{"compound": "Ca4 O5 Sr1", "space_group": "I4/m, No. 87", "method": "HSE06", "calculated bandgap [eV]": 5.2}
{"compound": "Ba2 Mo1 O6 Ti1", "space_group": "Fm3̄m, No. 225", "method": "r2SCAN", "E_f [eV atom⁻¹]": -3.0}
{"compound": "As1 Co1 S3", "space_group": "Pnma, No. 62", "method": "r²SCAN+rVV10", "E_f [eV atom⁻¹]": -0.3}
{"compound": "Ag1 Cs1 I4 Mg1", "space_group": "I222, No. 23", "method": "r2SCAN", "average volume per atom [Å³ per atom]": 46}
{"compound": "Al1 Cu1 O4 Sr2", "space_group": "Fmm2, No. 42", "method": "HSE06", "calculated bandgap [eV]": 3.7}
{"compound": "Ni3InN", "space_group": "Pm-3m", "method": "r2SCAN", "density ρ [g/cm^3]": 8.96, "decomposition energy (negative if stable) [meV per atom]": -37, "cohesive energy (E_coh) [eV atom⁻¹]": 4.37, "density of states at the Fermi level [per eV per atom]": 0.30}
{"compound": "Br4 In2 Zn1", "space_group": "P2₁, No. 4", "method": "r²SCAN+rVV10", "G [GPa]": 5, "tensile modulus [GPa]": 15}
{"compound": "Cl2 Na1 Tl1", "space_group": "R3̄m, No. 166", "method": "r²SCAN+rVV10", "average volume per atom [Å³ per atom]": 26}